| crystal | symmetry | case | method | remark | result |
|---|---|---|---|---|---|
| HfZrO₄ | P-1 | Ba_Zr center, ordered compound, μ_i set to the pure elements | HSE | a hybrid suits this metal reservoir poorly; not checked against measurements | formation energy with the Fermi level at midgap 6.74 eV; favored charge state for the Fermi level at the gap center -2 e; formation energy (charge +4, Fermi level at VBM) 5.27 eV; formation energy (charge 0, Fermi level at VBM) 8.95 eV; formation energy (charge -2, Fermi level at VBM) 12.19 eV |
| CHOH* dissociation into CH* and OH* on the Hf/N-terminated HfN(100) surface | - | - | rev-vdW-DF2 | - | breaking C-O bond distance at the TS 1.80 Å; magnitude of the imaginary frequency at the transition state in the rigid-slab approximation 346 1/cm; net Bader charge of the adsorbate at the transition state -0.46 e; ZPE correction to E_a,fwd 0.01 eV |
| a-InGaZnO (In:Ga:Zn = 5:1:6) | - | O atom (bonded to 3 In and 1 Zn; 3.80 Å from the defect) at an O vacancy holding one H (charge +1; as H on metal; the missing O was bonded to 3 In; nearest metals In at 2.1 Å, In at 2.3 Å, In at 2.5 Å, Zn at 3.4 Å and In at 3.5 Å) | r²SCAN | not checked against measurements; a learned potential made the glass; without the cell's charged background, about 0.2 eV higher per unit of positive charge; with the core hole its sign may differ | initial-state ΔBE(O 1s) vs. the O mean in the defect-free film 0.13 eV; initial-state O 1s core-level binding energy shift relative to the same atom in the defect-free structure 0.17 eV |
| bare monoclinic HfO2(-111) | - | C atom (bonded to H and 2 C; one of 3 alike) of intact adsorbed pyridine, coverage 0.76 per nm² | r2SCAN ΔSCF on r2SCAN+rVV10 geometries | not checked against measurements | C 1s XPS binding-energy shift relative to C bonded to H and 2 C in pyridine vapour, averaged over 3 such atoms 0.10 eV; initial-state part of the C 1s shift (relative to C bonded to H and 2 C in gaseous pyridine, a mean over 3 such atoms) 1.22 eV; final-state (screening) part of the C 1s shift (relative to C bonded to H and 2 C in gaseous pyridine, a mean over 3 such atoms) -1.12 eV |
| N_Si with additional H near the SiO₂/Si(001) interface of model 3 | - | in the silicon, 7.3 Å away from interface 1 | r²SCAN | one site in one model; shallow levels aren't counted; the passivant doesn't stay bonded at the defect | equilibrium charge state for any Fermi level position in the Si gap 0.00 e |
| indium zinc oxide (amorphous, 5 In per 1 Zn) | - | O atom (neighbours In at 2.06 Å (which has 5 O), Zn at 2.07 Å (4 O), In at 2.22 Å (6 O), In at 2.26 Å (5 O); 2.63 Å from the defect) at interstitial H (charge -1; as H on metal; nearest metals In at 1.8 Å, In at 2.3 Å, In at 2.5 Å, In at 3.1 Å and In at 3.1 Å) | HSE06 ΔSCF on r2SCAN geometries | not checked against measurements; a learned potential made the glass; usually not the lowest form at this charge; includes a lasting rearrangement of the glass; without the cell's charged background, about 0.2 eV higher per unit of positive charge | O 1s core-level shift (CLS) from the mean O binding energy in the pristine film -0.12 eV |
| one Se atom on suspended monolayer hexagonal BN with a tetravacancy of one B and its three bonded neighbours | - | TS geometry for crossing the membrane | r2SCAN+rVV10 | bonds of the sheet break open | largest harmonic wavenumber from the guest-only partial Hessian (sheet frozen) 351 1/cm; 2nd highest harmonic normal-mode frequency of the guest with all host atoms fixed 288 1/cm |
| gas-phase dissociation GaMe3(py) → GaMe3 + pyridine | - | py: pyridine | r2SCAN-D4//ωB97X-D3(BJ) | not checked against measurements | bond dissociation energy at 0 K 0.82 eV |
| BH₃* + F* → BH₂* + HF* on Ru(0001) (11.8 F/nm² precoverage) | - | cell cross-section 1.02 nm^2 | r2SCAN+rVV10//rev-vdW-DF2 | the same calculation in rev-vdW-DF2 missed its lab check on clean surfaces' barriers; only an estimate, as no saddle converged | E_act vs. separately adsorbed reactants 1.11 eV |
| N₂ on α-cristobalite SiO₂ (101) with 4.9 F per square nanometre | - | associative (non-dissociative) adsorption at 0.61 nm⁻² | r2SCAN+rVV10 | - | E_def(surface) 0.00 eV; deformation energy of the adsorbate 0.00 eV; interaction energy of the deformed adsorbate and surface -0.14 eV; E_ads,nl (nonlocal dispersion part of the adsorption energy) -0.08 eV; change in zero-point energy upon adsorption 0.01 eV; highest harmonic vibrational frequency of the adsorbate 2428 1/cm |
| bare Rh(111) | - | ordered monolayer of the phosphonic acid C2H7O3P (R-PO(OH)2 → RPO3H* + ½ H2, R = ethyl) | rev-vdW-DF2 | not checked against measurements; a small difference, which magnifies errors | ΔE per added molecule (3.22 → 4.02 molecules/nm², ΔE < 0 favorable) -1.7 eV; ΔE per added molecule (4.02 → 4.60 molecules/nm², ΔE < 0 favorable) -1.0 eV |
| clean Ta(110) | - | Al atom (in C2H5Al; bonded to 2 C, and to 2 Ta of the surface) of reacted AlMe3 (split into C2H5Al (on Ta), H (on Ta) and CH3 (on Ta)), adsorbed at a surface density of 0.81 × 10¹⁴ per cm² | r2SCAN+rVV10 | other products may be lower | shortest Al-C bond distance 1.96 Å; largest bond length d(Al–C) 2.19 Å; shortest adsorbate–surface Al–Ta distance 2.69 Å; max. Al-Ta bond length (adsorbate-substrate) 2.86 Å; height along the surface normal, measured from the adsorbate-free slab's topmost heavy atom 2.2 Å |
| amorphous In-Ga-Zn oxide (In:Ga:Zn = 2:1:2) | - | In atom (bonded to 6 O; 3.89 Å from the defect) at an O vacancy holding two H (charge 0; as two H on metals; the missing O was bonded to 3 In and 1 Zn; nearest metals In at 2.0 Å, Zn at 2.1 Å, In at 2.2 Å, In at 2.3 Å and Zn at 3.6 Å) | r²SCAN | not checked against measurements; a learned potential made the glass; with the core hole its sign may differ | initial-state ΔBE(In 1s) vs. the In mean in the defect-free film -0.42 eV; initial-state In 1s core-level binding energy shift relative to the same atom in the defect-free structure -0.03 eV |
| monolayer of TiOBr₂ isostructural with NbOI₂ | - | in a form with the cell's two metals shifted opposite ways, on its own relaxed lattice | r2SCAN+rVV10 | not checked against measurements | relative energy (polar phase set to zero) 2.02 meV per 8-atom cell |
| α-Al2O3 | R-3c | Ga on Al's site next to Zn on Al's site, charge +1, spin 1, about C1 symmetry, nucleus: O with 3 Al at 1.88 to 1.98 Å and 1 Zn at 2.04 Å, 2.63 Å from the atom with the most spin | HSE | HSE06, which gave the structure, may spread the hole too far | ¹⁷O HFC principal value A_ii (lowest in magnitude) 4.87 MHz; ¹⁷O principal hyperfine coupling constant (middle by magnitude) 5.21 MHz; oxygen-17 hyperfine interaction tensor eigenvalue farthest from zero -50.9 MHz; core spin-polarisation contribution to A_iso(¹⁷O) 15.6 MHz |
| BN | F-43m | recoiling N atom, bonded to 4 B, 184-atom cell at 0 K, kicked about 3° off [111], 68° from pointing at a bonded neighbour, on a line that passes 0.2 Å from the B atom 4.7 Å ahead | r2SCAN molecular dynamics | - | peak displacement of the struck atom (11.9 eV recoil) 1.02 Å; peak displacement of the struck atom (14.3 eV recoil) 1.13 Å; peak displacement of the struck atom (17.2 eV recoil) 1.24 Å; peak displacement of the struck atom (20.6 eV recoil) 1.37 Å; peak displacement of the struck atom (24.8 eV recoil) 1.52 Å; peak displacement of the struck atom (29.7 eV recoil) 1.73 Å |
| a shorted capacitor of wurtzite Al0.67Sc0.33N (0001) between Pt(111) electrodes | - | 8 cation planes thick, ordered alloy with zigzag chains of the rarer cation, fcc Pt strained to fit the film, abrupt single-domain model, with Nb in place of the metal of the electrode's first plane at its top interface, at the top electrode | TASK on r2SCAN+rVV10 geometries | the same calculation in r2SCAN+rVV10 missed its lab check; an electrode reconstructed; includes any change in the interface's bonding | electron barrier with polarization pointing away from the electrode minus that with it pointing toward the electrode -0.92 eV |
| single In adatom on β-Si3N4(10-10) with 4.5 NH2 and 4.5 NH per nm² | - | non-reacted adsorption configuration | GGA-PBEsol | the same calculation in r2SCAN+rVV10 missed its lab check | adsorption energy relative to the isolated gas-phase atom (positive = exothermic) 0.76 eV |
| the aqueous conversion of [Cu(NH3)3(H2O)3]³⁺ (octahedral, singlet) to [Cu(NH3)3(H2O)2]³⁺ (square pyramidal, singlet) | - | balanced by liquid water | PBE0-D3(BJ)/SMD//B3LYP-D4 with no outer waters | not checked against measurements | standard Gibbs free energy change at 25 °C 4.6 kJ mol⁻¹ |
| V_O + H near the interface of a-La₂O₃ on a-SiO₂ | - | z = 1.6 Å into amorphous SiO₂, with z = 0 at interface 1 | HISS | one site in one model; not checked against measurements | H binding energy at fixed charge state q = 0 (free-atom reference, positive = bound) 1.28 eV; energy required to remove the H atom to a free atom, with the Fermi level at the CBM of amorphous La₂O₃ 3.29 eV |
| GeCl₂ + SiCl₃ → GeCl + SiCl₄ (abstraction, gas phase) | - | - | ωB97X-D3(BJ) | - | length of the reacting Ge–Cl bond in the first reactant 2.17 Å; Mayer bond order of the reacting Ge-Cl bond in the first reactant 1.10; q(Ge) (Hirshfeld, reactant 1) 0.37 e |
| clean GaAs(110) | - | Cl atom (bonded to Ga of the surface) of reacted SiHCl3 (split into Cl2HSi (on As) and Cl (on Ga)), adsorbed at a surface density of 0.74 × 10¹⁴ per cm² | HSE06 ΔSCF on r2SCAN+rVV10 geometries | its lab check passed, but had no case like this; other products may be lower | binding energy E_b of the chlorine 2p3/2 level with respect to the vacuum level of the surface without adsorbates (calibrated to one measured line) 202.81 eV |
| vitreous In₂O₃ | - | reaction In-O + CH3OH → In-OCH3 + H-O of one molecule with one In-O bond, one scissile bond of 2.23 Å picked for a low-energy TS, attacked In centre bearing 5 O, departing O bearing 4 In at 95°, 109° and 111° to the scissile bond | PBE0-D3(BJ) on r2SCAN+rVV10 geometries | the same calculation in r2SCAN+rVV10 missed its lab check on reaction energies; a learned potential made the glass; other bonds change too; the search is unsure in glasses with a metal; the molecule falls apart with no barrier; includes a lasting rearrangement of the glass | overall reaction energy from the free gas molecule and guest-free glass to the product (negative if downhill) 1.45 eV |
| amorphous-phase Ga₂O₃ | - | O atom (bonded to 3 Ga; 3.29 Å from the defect) at interstitial H (charge -1; as a hydroxyl; nearest metals Ga at 2.5 Å, Ga at 2.5 Å, Ga at 2.8 Å, Ga at 2.9 Å and Ga at 3.1 Å) | r²SCAN | not checked against measurements; a learned potential made the glass; metals trap two of the electrons; without the cell's charged background, about 0.2 eV higher per unit of positive charge; with the core hole its sign may differ | initial-state ΔBE(O 1s) vs. the O mean in the defect-free film -0.29 eV; initial-state O 1s core-level binding energy shift relative to the same atom in the defect-free structure -0.07 eV |